Calculated properties

| compound | symmetry | system | theory | remark | work function Φ [eV] |
|---|---|---|---|---|---|
| (010)-oriented orthorhombic Ga6NiCo5 surface | Cmmm | 12.0 Å film | DFT-r2SCAN | doubtful | 4.64 |
| (10-10)-oriented trigonal Ag3Pd2Mg4 surface | P-3m1 | 11.7 Å film | DFT-PBEsol | - | 3.97 |
| (100)-oriented tetragonal GaCuPt2 surface | I4/mmm | 4.0 Å film | DFT (LDA) | - | 5.26 |
| (100)-oriented orthorhombic In2Ti surface | Cmmm | 8.5 Å film | BEEF-vdW | - | 4.41 |
| Sr2MgZn | Fm-3m | (110) surface, 11.2 Å film | TM | - | 2.86 |
| CaAu3Zn3 | P63/m | (11-20) surface, 8.3 Å film | DFT-HSE06 | - | 3.97 |
| monoclinic MoZrTi2Te8 | P2/m | 2D form, 2 layers | DFT (LDA) | not the ground state; doubtful | 5.07 |
| (100)-oriented tetragonal CrMn2GeN surface | I4/mcm | 7.8 Å film | DFT-PBEsol | doubtful | 3.76 |
| (100)-oriented tetragonal BiYBa surface | I4/mmm | 4.9 Å film | DFT (LDA) | - | 1.61 |
| TiRuCoGe | F-43m | (110) surface, 4.2 Å film | DFT-r2SCAN | doubtful | 4.22 |
| CaZnSn | F-43m | (110) surface, 4.7 Å film | r2SCAN+D3(BJ)-ATM | - | 2.92 |
| Zn3Fe4 | - | (001)-oriented film, about 10 Å thick ({100} on the underlying cubic axes), with In for the outermost Zn | DFT-HSE06 | doubtful | 3.84 |
| (110)-oriented cubic CuPdZrMg surface | F-43m | 9.1 Å film | r2SCAN+SOC | - | 3.66 |
| Co4PdAl5 | P4/mmm | (110) surface, 6.0 Å film | DFT-r2SCAN | doubtful | 4.93 |
| (10-10)-oriented trigonal CeLi3Sb2 surface | P-3m1 | 15.7 Å film | PBEsol+SOC | - | 3.53 |
| (100)-oriented monoclinic ZnRh2Y2 surface | C2/c | 9.5 Å film | DFT-PBEsol | - | 3.33 |
| (110)-oriented tetragonal RhFeTi4 surface | P4/mmm | 8.5 Å film | HSE12+SOC | - | 4.30 |
| Sc6RuGe2 | P-62m | (10-10) surface, 6.2 Å film | DFT-r2SCAN | - | 3.09 |
| ScZr8 | P6/mmm | (10-10) surface, 7.4 Å film | r2SCAN+SOC | - | 4.18 |
| (100)-oriented tetragonal Ni2YSiP surface | I4mm | 5.8 Å film | vdW-DF-cx | - | 3.96 |
| ReGaSi | P4/nmm | (110) surface, 6.7 Å film | HSEsol | - | 4.39 |
| MgAuSb | F-43m | (110) surface, 6.8 Å film | r2SCAN+D3(BJ) | - | 4.32 |
| (010)-oriented monoclinic TaCaBa2O6 surface | C2/m | 11.9 Å film | HISS | - | 6.75 |
| WSTe | - | As replacing Te in a sheet, 1 in 12 | r2SCAN+rVV10 | doubtful | 5.35 |
| (010)-oriented monoclinic GaZn2Rh surface | P21/m | 8.3 Å film | DFT-r2SCAN | - | 4.64 |
| (11-20)-oriented trigonal In2AuNiPd surface | P3m1 | 8.8 Å film | BEEF-vdW | - | 4.62 |
| TiPt2Al4 | R-3m | (0001) surface, 13.8 Å film | DFT-HSE06 | - | 4.26 |
| (001)-oriented orthorhombic CuAg4 surface | Cmcm | 6.0 Å film | DFT (LDA) | - | 4.51 |
| LaSn | Cmcm | (001) surface, 6.6 Å film | DFT-r2SCAN | - | 3.03 |
| YTi2Al4 | I4/mmm | (100) surface, 3.4 Å film | DFT-r2SCAN | - | 4.50 |
| (100)-oriented tetragonal AgPd2Ti2 surface | P4/mbm | 7.4 Å film | r2SCAN+D3(BJ)-ATM | - | 4.00 |
| (11-20)-oriented hexagonal Ag2AuPt surface | P-6m2 | 8.4 Å film | DFT-r2SCAN | - | 4.54 |